Computed values

1. CH3CCH* → CH3CC* + H* on Ni(111): harmonic transition-state theory on optB88-vdW//rev-vdW-DF2 (remark: the same calculation in rev-vdW-DF2 missed its lab check on barriers) log10 of the forward rate constant in s⁻¹ (200 °C) 3.3, log10 of the forward rate constant in s⁻¹ (300 °C) 5.1, log10 of the forward rate constant in s⁻¹ (400 °C) 6.4, log10 of the backward rate constant in s⁻¹ (300 °C, per site at unit coverages) 6.7, log10 of the reaction probability per collision from the gas (300 °C) 0.0